Simulation summary

| crystal | symmetry | system | functional | remark | energy to exchange two nearby atoms [eV] |
|---|---|---|---|---|---|
| Y2Mo4O15 | P21/c | Mo and Y on each other's sites, charge: 0 | r²SCAN | - | 4.65 |
| B$_4$C (boron carbide) | Cm | (B_C + C_B) defect complex, charge: 0 | r²SCAN | - | 0.25 |
| BaMg2P2 | P-3m1 | Ba and Mg on each other's sites, charge: 0 | r²SCAN+rVV10 | - | 3.34 |
| NbO (niobium monoxide) | Pm$\bar{3}$m | (Nb_O + O_Nb) defect complex, charge: 0 | r²SCAN | ends as another defect, in which an exchanged atom lies far from the site that it was given | 3.61 |
| YVO4 | I41/amd | V and Y on each other's sites, charge: 0 | r²SCAN | ends as another defect, in which an exchanged atom lies far from the site that it was given | 6.70 |
| VPd3 | Pm-3m | Pd and V on each other's sites, charge: 0 | r²SCAN | - | 0.28 |
| Nb$_4$AlC$_3$ MAX phase | - | (Al_Nb + Nb_Al) defect complex, charge: 0 | r²SCAN | - | 3.23 |
| L12 Pt3Zn | Pm-3m | Pt and Zn on each other's sites, charge: 0 | r²SCAN | - | 0.56 |